DFT results

Formula & Space group & System & Method & Theoretical VBM–CBM gap [eV] \\
\hline
NaYCo4O8 & F-43m & -3% biaxial strain in the (001) plane & r2SCAN meta-GGA & 1.69 \\
MgVSe$_2$ & C2/m & - & MS-PBEl & 1.15 \\
Fe$_9$Al$_2$Ga & C2/c & - & HSEsol & 0.00 \\
Ga$_4$AlInN$_6$ & Cmmm & [001] axis strained uniaxially by -0.8% & GLLB-SC & 1.12 \\
InGa$_3$Al$_4$Se$_8$ & P3m1 & - & r2SCAN+D3(BJ) & 1.05 \\
Ag2Al5 & C2/m & - & AM05 & 0.00 \\
Sn$_5$SiN$_8$ & R$\bar{3}$m & cell parameters taken from Sn$_5$GeN$_8$ & DFT (PBEsol) & 0.29 \\
Na2RbAsF6 & Fm-3m & - & r2SCAN meta-GGA & 3.05 \\
K2Se5 & C2/m & - & HSE06 hybrid DFT & 1.58 \\
Ti$_3$Si & Cmcm & - & DFT-LDA & 0.00 \\
CoCu$_3$ & I4/mmm & - & DFT-LDA & 0.00 \\
Na2H16SO12 & P-1 & +1.5% biaxial strain in the (001) plane & HSE06+D3 & 7.08 \\
MgZn3W4S16 & C2 & - & HSE06 hybrid DFT & 0.84 \\
C$_6$H$_8$P$_2$ & P2$_1$/c & - & HSE06+D3 & 2.05 \\
C$_{18}$H$_4$I$_4$N$_4$S$_4$ & P$\bar{1}$ & under an applied pressure of 6 GPa & M06-HF & 6.64 \\
AgBC4N4 & P-43m & +1.6% uniaxial strain along [001], other dimensions held & HSE06 hybrid DFT & 6.11 \\